Calculated properties

Within DFT (r2SCAN), a free-standing 2D crystal of Bi2S3 (bismuth sulphide) is found to have a mean distance to the closest neighbouring atom of 2.623 angstrom, an out-of-plane distance between the outermost atoms of 6.356 angstrom, a cell parameter a of 4.012 angstrom, a lattice constant b of 9.342 angstrom and an average distance from the S site to the atoms in its nearest-neighbour shell of 2.740 angstrom.
Within DFT (r2SCAN), CsCuBr3 (cesium tribromocuprate(II)) (space group C2221, orthorhombic) (-1.5% biaxial strain in the (010) plane, other dimensions held) is found to have a mean distance to the closest neighbouring atom of 2.662 angstrom, a shortest bond length from Cu to its first coordination sphere of 2.373 angstrom and a longest Cu–neighbour distance in the first coordination sphere of 2.521 angstrom.